Computed values

α-cristobalite SiO<sub>2</sub>(101) slab with a surface concentration of 4.9 F atoms per nm², ligand transfer F* + CH3COOH → CH3COO* + HF, which hands CH3COO to a top Si atom (originally bonded to 3 O and 1 F), 1.63 nm² surface cell
functional: transition-state theory on r²SCAN+rVV10
remark: this method missed its lab check on barriers
log10 of the rate per empty site in s⁻¹ for gas-phase reactant at 1 Torr crossing the barrier at 150 °C: -5.0
log10 of the rate per empty site in s⁻¹ for gas-phase reactant at 1 Torr crossing the barrier at 250 °C: -4.0
log10 of the rate per empty site in s⁻¹ for gas-phase reactant at 1 Torr crossing the barrier at 350 °C: -3.3
log10 of the first-order rate constant in s⁻¹ for reaction of the adsorbed reactant at 150 °C: 0.8
log10 of the first-order rate constant in s⁻¹ for reaction of the adsorbed reactant at 250 °C: 2.9
log10 of the first-order rate constant in s⁻¹ for reaction of the adsorbed reactant at 350 °C: 4.2